First-principles data

InGaZnO₄ (P2/m), Li_Zn defect, row-ordered Ga/Zn, charge state -1, Cs symmetry
functional: HSE06 at r²SCAN's lattice
interatomic distance d_Li–O from the defect Li, averaged over 4 adjacent O atoms: 1.990 Å